When ordered Mg₀.₅Zn₀.₅Se₀.₂₅Te₀.₇₅ [P4̄m2] (lattice fixed to that of Cd₂Zn₂SeTe₃) is calculated with rSCAN, the computed band gap is 2.02 eV. When Ga₂BiPO₈ [Cmmm] is calculated with revPBE0, the computed band gap is 2.02 eV.